formula & system & theory & remark & result \\
\hline
vacancy left by removing one Ca atom from the Ca-terminated (110) surface of CrB-type CaSi & ideal cut, lowest-energy termination & RPBE & the same calculation in r2SCAN missed its lab check on pure metals' adatoms; uses lower magnetic states in which it wasn't relaxed; this ideal face wouldn't be stable in equilibrium & activation energy for migration along [001] 0.48 eV; migration barrier across [001] 0.82 eV \\
gas-phase dissociative electron attachment e⁻ + Ru(EtCp)(CO) → Ru(CO) + EtCp⁻ & - & PBE0-D3(BJ)//ωB97X-D3(BJ) & not checked against measurements & thermodynamic energy threshold E_thr at 0 K 1.88 eV \\
gaseous FeS & name: iron monosulfide & B2GP-PLYP-D3(BJ)//ωB97X-D3(BJ) & not checked against measurements; a ground state's spin is unsure & adiabatic ionization energy 7.67 eV; adiabatic EA 1.86 eV; vertical electron detachment energy of the anion 1.98 eV \\
SiO2/GaN(1-100) stack & O atom (bonded to 1 Si at 1.59 Å and 1 Ga at 1.79 Å with an angle of 121°; 0.7 Å into the amorphous SiO2 from the interface) in a stack & HSE06 ΔSCF & atoms' shifts narrowly missed their lab check; one small model of the interface & EB − ⟨EB⟩ for O 1s (average taken inside the amorphous SiO2) -1.38 eV \\
gaseous n-C3F7I⁺ & doublet, cation of: heptafluoro-1-iodopropane & ωB97X-D3(BJ) & - & E_ZPE 1.060 eV \\
O-covered Ir(111) (0.25 ML, fcc sites, 2×2) & C atom (in C4H10AlO; bonded to 3 H and C; C-C 1.51 Å) of reacted AlMe2(OiPr) (split into C4H10AlO (on Ir and O) and CH3 (on O)), coverage 0.98 per nm² & r2SCAN on r2SCAN+rVV10 geometries & other products may be lower & ground-state QTAIM charge of C -0.01 e; q_Bader(C) with the core hole (hole charge included) -1.10 e; ΔN_Bader of the adsorbate (core-hole state minus ground state, overestimates charge transfer) 0.38 \\
reaction MoO2(CH3C(O)CHC(CH2)O)(acac)* → MoO2(acac)* + CH3C(O)CHC(CH2)O* on Mo(111) & acac: acetylacetonate & RPBE//rev-vdW-DF2 & this method puts whole depositions too far uphill & reaction energy with each species adsorbed separately -0.61 eV \\
second intermediate in the aqueous cleavage of the Si-Si bond of Si(SiH3)(OH)F-SiH3 (a cluster model of silicon) by HF & 3 further explicit waters, etchant at 1 mol/L, associative path; at this point: with the bond broken and a new group on the center & B3LYP-D4/C-PCM & - & Si(central)–Si(leaving) bond length 4.188 Å \\
Ir(CH2CHCH2)(CO)3 + Si2H6 → IrH(CO)3 + CH2CHCH2SiH2SiH3 (gas-phase ligand exchange) & - & ωB97M-V//ωB97X-D3(BJ) & not checked against measurements; part of the path wasn't followed, so the barrier may be higher; one step's saddle wasn't found in DFT & enthalpy of the singlet transition state for step 2 of 2 relative to the separated reactants at 298 K 88.1 kJ mol⁻¹ \\
gas-phase dissociative electron attachment e⁻ + TiCp(OH) → TiCp⁻ + OH & - & r2SCAN-D4//ωB97X-D3(BJ) & not checked against measurements; a ground state's spin is unsure; an electronic state is unsure & thermodynamic energy threshold E_thr at 0 K 5.08 eV \\
wurtzite GaN with Zn on 25% of the cation sites and Hf on 25% of the cation sites & stress-free, one quasi-random Ga24Zn12Hf12N48 cell & r2SCAN+rVV10 & - & effective coordination number around N 3.9; average length of bonds to N 1.996 Å \\
chlorine-passivated silicon (111) surface & reaction H(g) + Cl* → HCl(g) (abstraction by a radical) at a surface Si atom, 1.15 nm² cell & transition-state theory on rev-vdW-DF2//r2SCAN+rVV10 & r2SCAN+rVV10 missed its lab check on barriers & log10 of the gas-surface reaction rate in s⁻¹ per free site at a reactant gas pressure of 1 Torr and 400 °C 5.5 \\
splitting of chemisorbed CH3CCHCCH3 into adsorbed CH3CCHCCH2 and a hydrogen adatom on Al-terminated θ-CuAl2(001) & - & rev-vdW-DF2 & this method missed its lab check & forward activation barrier from the adsorbed reactant 1.14 eV \\
cubic diamond (carbon) & Ti at a substitutional site (Ti_C) & r2SCAN with HSE06 band edges & this method missed its lab check on levels & zero-phonon line (ZPL) for hole capture at q = -1 4.24 eV; relaxation energy for hole capture in charge state -1 0.17 eV; ⟨ħω⟩ (h⁺ capture, initial q = -1) 48 meV; classical hole capture barrier (q = -1) 24.04 eV; FWHM at room temperature of the luminescence from hole capture by a centre of charge -1 0.25 eV \\
aqueous cleavage of the B-O bond of B(OH)2-OSi(OH)3 (a cluster model of borosilicate glass) by HF with H3PO4 & 3 further explicit waters, etchant at 1 mol/L, its parts already together, associative path & ωB97M-V/SMD//B3LYP-D4 & this method missed its lab check & electronic energy of the pre-reaction complex with respect to the separated reactants -44.3 kJ mol⁻¹; electronic energy of the first transition state (B-F bond formation) relative to the separated reactants -28.0 kJ mol⁻¹; relative electronic energy of the first intermediate (adduct, separated reactants = 0) -50.7 kJ mol⁻¹; ΔE(TS2, H transfer) relative to separated reactants -36.5 kJ mol⁻¹; electronic energy of the second intermediate (adduct) relative to the isolated reactants -42.8 kJ mol⁻¹; TS3 electronic energy (B-O bond breaks, vs. free reactants) -30.5 kJ mol⁻¹ \\
InGaZnO4 in the amorphous state & O atom (bonded to 1 In, 1 Ga and 1 Zn; 2.84 Å from the defect) at an O vacancy (charge 0; the missing O was bonded to 2 In and 1 Ga; nearest metals In at 1.9 Å, In at 1.9 Å, Ga at 3.0 Å, In at 3.1 Å and Ga at 3.5 Å) & r²SCAN & not checked against measurements; a learned potential made the glass; with the core hole its sign may differ & initial-state chemical shift of the O 1s binding energy from its mean in the defect-free film -0.19 eV; initial-state oxygen 1s core-electron binding energy minus that of the same atom without the defect -0.10 eV \\